Calculated properties

## Pb₆STeSe₄ (Cm)
DFT (PBEsol) results
formation energy referenced to the C2/m phases of Pb₆STe₅ and Pb₆SSe₅: 3.668 meV atom⁻¹

## TiSe3 (P21/m), Te substituting for Se (site 3 of 3), 1 in 24
HSE06+D3(BJ) results
computed largest spacing between adjacent energy levels near the Fermi level: 0.223 eV
computed HOMO-LUMO energy gap ΔEHL: 0.223 eV

## CaPdAs2 (Cmcm), (001) surface, 6.9 Å film
HSE03 results
average DOS within approximately ±0.2 eV of the Fermi level: 0.431 states/eV per atom

## AgMnTiS₄ (Imma), neutral Mnᵢ defect, 28-atom supercell, elemental reference states
hybrid DFT (HSE06) results
remark: doubtful: it includes the strain energy of another functional's geometry
energy of formation: -0.89 eV

## LuPO₄ (lutetium phosphate) (I4₁/a), (001) facet, 11.0 Å thin film
WC results
remark: doubtful: it includes the strain energy of another functional's geometry
surface energy σ: 0.93 J/m2

## ZrNbRu₂ (P4/mmm), neutral Nb_Zr defect, simulation box of 32 atoms
DFT (r2SCAN) results
average DOS within approximately ±0.4 eV of the Fermi level: 0.796 states/eV per atom

## TaS2, sheet
MS-B86bl results
E_vac − EF: 4.97 eV

## C14 Nb₂Ni₃Si, neutral V_Nb defect, 36-atom supercell, elemental reference states
hybrid DFT (HSE06) results
remark: doubtful: it includes the strain energy of another functional's geometry
energy of formation: 1.38 eV